tetragonal intermetallic Ba2AgAu4Ga3 [P-4m2, tetragonal] by r2SCAN meta-GGA => mean Bader basin volume V_Bader of Ba 25.7 Å3, mean Bader basin volume V_Bader of Ag 21.0 Å3, mean Bader basin volume V_Bader of Au 27.0 Å3, mean Bader basin volume V_Bader of Ga 17.5 Å3
orthorhombic intermetallic Mg14ZrAl [Amm2, orthorhombic] by r2SCAN meta-GGA => mean Bader basin volume V_Bader of Mg 16.9 Å3, mean Bader basin volume V_Bader of Zr 60.4 Å3, mean Bader basin volume V_Bader of Al 46.7 Å3
orthorhombic silver iron tin selenide (Ag2FeSnSe4) [Pmn21, orthorhombic] by r²SCAN+rVV10 => mean Bader basin volume V_Bader of Ag 23.4 Å3, mean Bader basin volume V_Bader of Fe 14.5 Å3, mean Bader basin volume V_Bader of Sn 21.9 Å3, mean Bader basin volume V_Bader of Se 30.9 Å3
CaMg2Zn6 [P6/mmm] by r2SCAN meta-GGA => mean Bader basin volume V_Bader of Ca 13.1 Å3, mean Bader basin volume V_Bader of Mg 6.9 Å3, mean Bader basin volume V_Bader of Zn 22.7 Å3
triclinic C10H12Br7Mo3S8 [P-1, triclinic] by r²SCAN+rVV10 => mean Bader basin volume V_Bader of Mo 13.7 Å3, mean Bader basin volume V_Bader of C 10.4 Å3, mean Bader basin volume V_Bader of H 6.8 Å3, mean Bader basin volume V_Bader of S 23.8 Å3, mean Bader basin volume V_Bader of Br 35.4 Å3
Sc12Fe6Bi [Im-3] by r2SCAN meta-GGA => mean Bader basin volume V_Bader of Sc 14.7 Å3, mean Bader basin volume V_Bader of Fe 26.2 Å3, mean Bader basin volume V_Bader of Bi 42.9 Å3
cubic cesium thallium iron fluoride (Cs2TlFeF6) [Fm-3m, cubic] by r²SCAN+U => mean Bader basin volume V_Bader of Cs 34.9 Å3, mean Bader basin volume V_Bader of Tl 26.5 Å3, mean Bader basin volume V_Bader of Fe 7.2 Å3, mean Bader basin volume V_Bader of F 15.5 Å3
orthorhombic hafnium oxide (Hf4O) [Fdd2, orthorhombic] by r2SCAN meta-GGA => mean Bader basin volume V_Bader of Hf 20.4 Å3, mean Bader basin volume V_Bader of O 9.8 Å3